clean TiN(100), reaction [C8H10N]* + Ru(EtCp)2 → EtCp* + [C8H10N]Ru(EtCp)* (Ru(EtCp)2 = bis(ethylcyclopentadienyl)ruthenium) at a full inhibitor layer of N,N-dimethylaniline (bound by PhNMe2 → C8H10N* + ½ H2; 2.2 per nm²), 1.78 nm² supercell / optB88-vdW//r²SCAN+rVV10 (remark: not checked against measurements; from a constrained structure, not a true saddle; its electronic state is in doubt) / activation energy E_a referenced to the adsorbed state 6.98 eV
AlN (P63mc), ordered alloy with Be on 1 of 8 Al sites, WZ structure, P3m1 Al7BeN8 cell, charge state q = 0, (10-10)[-12-10] shear loading, other σ_ij = 0 / DFT (r2SCAN) / shear stress (true) at 1.4% applied shear strain 1.36 GPa / shear stress (true) at 3.5% applied shear strain 3.37 GPa / shear stress (true) at 7% applied shear strain 6.92 GPa / shear stress (true) at 10.5% applied shear strain 10.2 GPa / shear stress (true) at 14% applied shear strain 13.1 GPa / shear stress (true) at 17.5% applied shear strain 15.4 GPa
a-Ta2O5 (4.7 OH/nm²), MoO2Cl2 adsorbed on a full inhibitor layer of acetic acid (bound by AcOH + OH* → C2H3O2* + H2O; 3.9 per nm²), less one molecule per cell,, 1.27 nm² surface unit cell, gas-phase pressure of 10 Pa / transition-state theory on ωB97M-V//r²SCAN+rVV10 (remark: not checked against measurements; one patch of a glass that a learned potential made; the slab has a lower form; with estimated vibrations) / log₁₀ of the equilibrium fractional surface coverage of the undissociated molecule at 400 °C, reactions excluded -1.3
α-cristobalite SiO2(101) surface with a single-silanol density of 4.9 nm⁻², reaction Hf-O-H* + GaMe3 → Hf-O-GaMe2* + CH4 (next cycle's ligand exchange; following O-H* + HfCl4 → O-HfCl3* + HCl and then O-HfCl3* + H2O → O-HfCl2(OH)* + HCl and then O-HfCl2(OH)* + H2O → O-HfCl(OH)2* + HCl and then O-HfCl(OH)2* + H2O → O-Hf(OH)3* + HCl; the grafted Hf is bonded to one O and one OH of the surface), 1.63 nm² surface cell / r²SCAN+rVV10 / QTAIM (Bader) charge of the reacting O atom at the transition state -1.29 e / QTAIM (Bader) charge of the reacting H atom at the transition state 0.49 e / QTAIM (Bader) charge of the reacting Ga atom at the transition state 1.43 e / QTAIM (Bader) charge of the reacting C atom at the transition state -0.46 e
hydroxylated monoclinic ZrO2(-111), with 4.5 bridging OH per nm², reaction O-H* + WF6 → O-WF5* + HF (first ligand exchange), 1.33 nm² cell / HSE06-D3(BJ)//r²SCAN+rVV10 / theoretical thin-slab E_g including surface states prior to reaction 5.54 eV / highest occupied level of the slab relative to the vacuum level before the reaction -7.23 eV / slab LUMO energy relative to vacuum before the reaction step -1.69 eV
the aqueous cleavage of the Si-Si bond of Si(SiH3)2(OH)-SiH3 (a cluster model of silicon) by HF with H3O⁺, 3 further explicit waters, etchant at 1 mol/L, its parts already together, associative path / ωB97M-V/SMD//B3LYP-D4 (remark: this method missed its lab check) / Gibbs free energy of activation ΔG‡ at 25 °C for the greatest climb from the reactants or any previously reached minimum 119.1 kJ/mol / log10 of the Eyring rate constant per bond (s⁻¹) at 25 °C and 1 M preassociated etchant -8.1
bare W(110), C atom (in CO; bonded to O, and to 3 W of the surface) of the adsorbed product of the step Mo(CO)6 → Mo(CO)5* + CO*, coverage 0.88 per nm² / r²SCAN+rVV10 (remark: the product may have lower forms) / length of the C–O bond 1.27 Å / min. C-W bond length (to surface) 1.95 Å / maximum C–W bond distance to the substrate 2.37 Å / height h above the top non-H atom of the adsorbate-free slab 1.4 Å
bare Si(100) in the p(2×2) buckled-dimer reconstruction, surface Si atom (bonded to 3 Si, and to C of the adsorbate; 0.2 Å below the adsorbate-free surface's top heavy atom; one of 2 alike) beside reacted InMe3 (split into CH3In (on Si) and 2 × CH3 (on Si)), adsorbate coverage of 0.85 per nm² / PBEsol ΔSCF on r²SCAN+rVV10 geometries (remark: its lab check passed, but had no case like this; other products may be lower) / Si 2p3/2 XPS peak position on a binding-energy scale zeroed at the adsorbate-free surface's vacuum level and calibrated with one measured line 104.48 eV / ΔE_B(Si 2p3/2) relative to the substrate line 0.14 eV